DFT results

According to LAK, V_O in a TiN(001)/a-Al2O3/TiN(001) stack (distance to the outermost electrode plane 2.0 Å, interface 2, neighbours: 2 Al, 1 Ti, sheet density 8.6×10¹³ cm⁻²) (remark: one site in one model; not checked against measurements) has a scavenging energy to move this site's O into the electrode (negative if favourable), on an inner site of the electrode's N, which is pushed towards the interface or into it of 5.63 eV.